With PBEsol, we obtain for Co<sub>8</sub>C<sub>3</sub>N in C2/m a formation energy of 0.0 eV atom⁻¹.

Calculations on ZrO<sub>2</sub> in P4/nbm with HSE06 yield a formation energy of -3.6 eV atom⁻¹. In experiments on ZrO2 (monoclinic, P21/c), the formation enthalpy is -1080 kJ/mol (298 K).

With PBEsol, we obtain for Si<sub>2</sub>GeSn in P2/m a formation energy of 0.1 eV atom⁻¹.

With PET-OMat-S (machine-learned potential), we obtain for In<sub>8</sub>NAs<sub>7</sub> in R3 a formation energy of 0.0 eV atom⁻¹.

With r2SCAN, we obtain for Ni<sub>6</sub>ScSi<sub>6</sub> in P6/mmm a formation energy of -0.6 eV atom⁻¹.

Calculations on Sc8MnFeCu6 in Fmmm with PET-OMat-S (machine-learned potential) yield a formation energy of -0.2 eV atom⁻¹.

With HSE06, we obtain for Ca<sub>2</sub>SiGeO<sub>6</sub> in Fm-3m a formation energy of -2.6 eV atom⁻¹.

Calculations on Y<sub>2</sub>Be<sub>2</sub>SiO<sub>7</sub> in P-42<sub>1</sub>m with HSE06 yield a formation energy of -3.3 eV atom⁻¹.

With r2SCAN+D3(BJ)-ATM, we obtain for GaNbZr in P4/nmm a formation energy of -0.5 eV atom⁻¹.

With r2SCAN+rVV10, we obtain for MnCa<sub>5</sub>P<sub>4</sub> in Cm (remark: not the ground state; doubtful: it includes the strain energy of another functional's geometry) a formation energy of -1.2 eV atom⁻¹.

With LDA, we obtain for Pb<sub>4</sub>MgS<sub>2</sub>Se<sub>3</sub> in R3m (remark: doubtful: it includes the strain energy of another functional's geometry) a formation energy of -0.7 eV atom⁻¹.

With PBEsol, we obtain for Pd2Cu7Sn3 in Imm2 a formation energy of -0.1 eV atom⁻¹.

Calculations on GaPt<sub>4</sub>Pd<sub>2</sub>La<sub>2</sub> in C2 with r2SCAN yield a formation energy of -1.0 eV atom⁻¹.

Calculations on Ag<sub>3</sub>Ba<sub>2</sub>Se<sub>2</sub>S<sub>2</sub> in I4/mmm with HSE06 (remark: doubtful: it includes the strain energy of another functional's geometry) yield a formation energy of -1.0 eV atom⁻¹.

With r2SCAN, we obtain for Ni<sub>2</sub>Ru<sub>5</sub>FeCo<sub>8</sub> in I-42m (remark: doubtful) a formation energy of 0.1 eV atom⁻¹.

With PBEsol, we obtain for BiSbGe<sub>2</sub>O<sub>7</sub> in C2 a formation energy of -1.5 eV atom⁻¹.

Calculations on GaAl<sub>3</sub>Ru<sub>2</sub> in C2 with r2SCAN yield a formation energy of -0.7 eV atom⁻¹.

With PET-OMat-S (machine-learned potential), we obtain for Al<sub>2</sub>Co<sub>3</sub>Mn in P4/mmm a formation energy of -0.4 eV atom⁻¹.

Calculations on Cu<sub>2</sub>AgPSe<sub>4</sub> in I-42m with r2SCAN yield a formation energy of -0.2 eV atom⁻¹.

With HSE06, we obtain for BiAuRb<sub>2</sub> in Cmcm a formation energy of -0.5 eV atom⁻¹.

Calculations on CuAsO<sub>4</sub> in C2/c with MACE-MPA-0 (machine-learned potential) yield a formation energy of -1.0 eV atom⁻¹.

With AM05, we obtain for PdSr<sub>3</sub>Ba in Pm-3m (remark: doubtful: it includes the strain energy of another functional's geometry) a formation energy of -0.2 eV atom⁻¹.

With PBEsol+D3, we obtain for PbLi<sub>2</sub>S<sub>2</sub>Se in Cmc2<sub>1</sub> (remark: doubtful: it includes the strain energy of another functional's geometry) a formation energy of -0.8 eV atom⁻¹.

With HSE06, we obtain for Y<sub>2</sub>BaO<sub>2</sub> in I4/mmm (remark: doubtful: it includes the strain energy of another functional's geometry) a formation energy of -2.4 eV atom⁻¹.